At the GGA-PBEsol level, Ni2Al5(100) [C2/m, monoclinic] (8.9 Å film) shows a density of states within about 0.2 eV of the Fermi level of 0.352 states/eV per atom.
At the DFT-LDA level, Mn2ZnAl(110) [P4/mmm, tetragonal] (3.8 Å film) shows a density of states within about 0.2 eV of the Fermi level of 0.994 states/eV per atom, a spin polarisation near the Fermi level of -56.68 % and a largest spin moment on one atom of 3.614 μB.
At the DFT-LDA level, ordered Si1.5Ge0.5C [Imm2, orthorhombic] shows a density of states within about 0.2 eV of the Fermi level of 0.130 states/eV per atom.
According to DFT-LDA, PdNiAl3(11-20) [P3m1, trigonal] (6.1 Å film) has a density of states within about 0.2 eV of the Fermi level of 0.437 states/eV per atom.
At the GGA-PBE level, FeB-type YNi(001) [Pnma, orthorhombic] (10.8 Å film) shows a density of states within about 0.2 eV of the Fermi level of 0.637 states/eV per atom.
At the PBE+D3(BJ) level, a freestanding sheet of TaMoS2Te2 [Cm, monoclinic] (2 layers) shows a density of states within about 0.2 eV of the Fermi level of 0.734 states/eV per atom.
At the GGA-PBE level, the (100) surface of W2MoSi6 [Fmmm] (9.1 Å film) shows a density of states within about 0.2 eV of the Fermi level of 0.518 states/eV per atom.
According to r2SCAN meta-GGA, FeCoNi [I4mm, tetragonal] has a density of states within about 0.2 eV of the Fermi level of 0.822 states/eV per atom, a mean Fermi velocity of 3.218 10⁵ m/s, a spin polarisation near the Fermi level of -64.93 % and a largest spin moment on one atom of 2.820 μB.
According to DFT-LDA, Zr2N [P42/mnm, tetragonal] has a density of states within about 0.2 eV of the Fermi level of 0.527 states/eV per atom.
According to GGA-PBE, MnZnOTe [P3m1, trigonal] has a density of states within about 0.2 eV of the Fermi level of 0.074 states/eV per atom, a spin polarisation near the Fermi level of 53.86 % and a largest spin moment on one atom of 4.434 μB.
Measurements on Fe0.5Ni0.5 (alloy, Fm-3m) find an ordered moment of 2.54 μB (single crystal, for Fe, 300 K, disordered, neutron scattering). At the vdW-DF2 level, tetrataenite (NiFe) shows a density of states within about 0.2 eV of the Fermi level of 0.602 states/eV per atom, a mean Fermi velocity of 4.892 10⁵ m/s, a spin polarisation near the Fermi level of -51.13 % and a largest spin moment on one atom of 2.679 μB.
According to GGA-PBE, TiOF(0001) [R-3m, rhombohedral] (5.8 Å film) has a density of states within about 0.2 eV of the Fermi level of 0.689 states/eV per atom, a spin polarisation near the Fermi level of 99.85 % and a largest spin moment on one atom of 1.097 μB.